Ni5RhPt4 in P4/mmm | DFT (r2SCAN) | L* (CIELAB colour): 87 | redness (a*): 1 | CIELAB b*: 2 | metric chroma C*_ab: 3
Mo5Cr3 in Cmmm | DFT (r2SCAN) | L* (CIELAB colour): 82 | redness (a*): 0.00 | CIELAB b*: 1 | metric chroma C*_ab: 1
Sr2MgAu3Al4 in P-4m2 | DFT (r2SCAN) | L* (CIELAB colour): 82 | redness (a*): -1 | CIELAB b*: 9 | metric chroma C*_ab: 9
ErZn12 in I4/mmm | DFT (r2SCAN) | L* (CIELAB colour): 85 | redness (a*): -2 | CIELAB b*: -5 | metric chroma C*_ab: 5